TiSi2 [Fddd, orthorhombic], Sc-for-Ti substitution (Sc_Ti), rich limits set by the pure elements or spontaneous vacancies, ignoring other compounds by RPBE on r2SCAN geometries (remark: not checked against measurements) => heat of solution of bulk scandium at the Ti-rich limit 0.80 eV, heat of solution of bulk scandium at the Si-rich limit -0.75 eV
excess Ir atom in non-crystalline GeSe2, charge +1, Fermi level at mid-gap, mean over cells' lowest sites by DD-PBE0 on r2SCAN geometries (remark: not checked against measurements; a learned potential made the glass; the guest binds to a flaw of the glass in some cells) => solution energy relative to an isolated Ir atom -7.32 eV
Ni2Si [Pnma], La on Si's site, rich limits set by the pure elements or spontaneous vacancies, ignoring other compounds by PBEsol on r2SCAN geometries (remark: not checked against measurements) => heat of solution of bulk lanthanum at the Ni-rich limit 1.76 eV, heat of solution of bulk lanthanum at the Si-rich limit 3.64 eV
Mo2C [Pbcn], N trapped at a vacancy of Mo, N next to 5 Mo, host C displaced off the lattice sites, including the vacancy's formation, N taken from N2 gas, removed Mo referred to the pure element by r2SCAN (remark: not checked against measurements) => energy of solution ΔE_sol (ZPE not included) 2.13 eV, heat of solution with zero-point correction 2.15 eV
AlRh [Pm-3m, cubic], P in an interstitial position (P_i), most stable site, P next to 2 Al and 4 Rh, P taken from PH3 with release of H2 by r2SCAN+rVV10 on rescaled r2SCAN geometries (remark: not checked against measurements; the small cell strains the interstitial, raising its energy) => energy of solution ΔE_sol (ZPE not included) 5.82 eV, energy of dissolution (r2SCAN ZPVE included) 5.66 eV
TiN [Fm-3m], Rh on Ti's site by PBEsol on r2SCAN geometries (remark: not checked against measurements) => heat of solution of rhodium (references: bulk Rh and bulk Ti) 6.08 eV
AlTiN2 [I41/amd, tetragonal], C in an interstitial position (C_i), most stable site, C taken from diamond by PBEsol on rescaled r2SCAN geometries (remark: not checked against measurements) => energy of solution ΔE_sol (ZPE not included) 4.87 eV
an extra Rh atom in amorphous Ga2O3, charge -1, Fermi level at mid-gap, mean over cells' lowest sites by DD-PBE0 on r2SCAN geometries (remark: not checked against measurements; a learned potential made the glass; charge or spin leaves the guest in some cells; an electronic state is unsure; this method may prefer other sites) => solution energy relative to an isolated Rh atom -0.27 eV
WC [P-6m2, hexagonal], Zn-for-C substitution (Zn_C), rich limits set by the pure elements or spontaneous vacancies, ignoring other compounds by r2SCAN (remark: not checked against measurements) => heat of solution of bulk zinc at the W-rich limit 6.48 eV, heat of solution of bulk zinc at the C-rich limit 6.94 eV
Ti2CN [I41/amd, tetragonal], Sn-for-N substitution (Sn_N), an ordered alloy by RPBE on r2SCAN geometries (remark: not checked against measurements) => Sn impurity formation energy, referenced to bulk Sn and N2 9.25 eV
excess Co atom in non-crystalline Ge2As3Se5, charge +2, Fermi level at mid-gap, mean over cells' lowest sites by r2SCAN (remark: not checked against measurements; a learned potential made the glass; the guest binds to a flaw of the glass in some cells) => E_sol (ref. bulk Co) 0.83 eV, solution energy relative to an isolated Co atom -3.79 eV
Ti5Si3 [P63/mcm, hexagonal], Hf-for-Si substitution (Hf_Si), rich limits set by the pure elements or spontaneous vacancies, ignoring other compounds by r2SCAN (remark: not checked against measurements) => heat of solution of bulk hafnium at the Ti-rich limit 1.99 eV, heat of solution of bulk hafnium at the Si-rich limit 4.16 eV
an extra Y atom in amorphous Ti47N33O20, relaxed from the largest voids, mean over sites by r2SCAN (remark: not checked against measurements; a learned potential made the glass) => E_sol (ref. bulk Y) -1.30 eV
excess Ir atom in non-crystalline TiSi2O6, charge -1, Fermi level at mid-gap, mean over cells' lowest sites by r2SCAN (remark: not checked against measurements; a learned potential made the glass; the glass settled further in some cells) => E_sol (ref. bulk Ir) 4.53 eV, solution energy relative to an isolated Ir atom -2.58 eV
Ta4N5 [I4/m], interstitial F, most stable site, F next to 6 N and 3 Ta, F taken from HF with release of H2 by r2SCAN+rVV10 on rescaled r2SCAN geometries (remark: not checked against measurements) => energy of solution ΔE_sol (ZPE not included) 2.69 eV, energy of dissolution (r2SCAN ZPVE included) 2.65 eV
TaC [Fm-3m, cubic], V_C–He complex, He next to 3 Ta and 3 C, including the vacancy's formation, He taken from He gas, removed C referred to the pure element by PBEsol on rescaled r2SCAN geometries (remark: not checked against measurements) => energy of solution ΔE_sol (ZPE not included) 4.17 eV, energy of dissolution (r2SCAN ZPVE included) 4.25 eV